Calculated properties

pristine (0001) facet of β-phase Si<sub>3</sub>N<sub>4</sub>, O atom (in C5MoO5; bonded to C, and to Si of the surface; O-C 1.35 Å, O-surface Si 1.66 Å) of reacted Mo(CO)6 (split into C5MoO5 (on N and Si) and CO (on N and Si)), surface concentration Γ = 0.67 nm⁻²; HSE06 ΔSCF on r²SCAN+rVV10 geometries (remark: its lab check passed, but had no case like this; the surface is metastable, as it has a lower form; other products may be lower); core-level O 1s binding energy (from the vacuum level of the adsorbate-free surface, calibrated to one measured line): 538.20 eV
pristine surface of amorphous Al<sub>2</sub>O<sub>3</sub>, surface O atom (bonded to H and 2 Al; donating an H bond to O; 1.3 Å below the adsorbate-free surface's top heavy atom) beside reacted acetylacetone (enol) (split into C5H7O2 (on Al) and H (on O)), surface concentration Γ = 0.90 nm⁻²; PBEsol ΔSCF on r²SCAN+rVV10 geometries (remark: one small patch, and a learned potential made the glass; other products may be lower); core-level O 1s binding energy (from the vacuum level of the adsorbate-free surface, calibrated to one measured line): 538.61 eV; core-level O 1s binding-energy shift (relative to the substrate's own line): 1.72 eV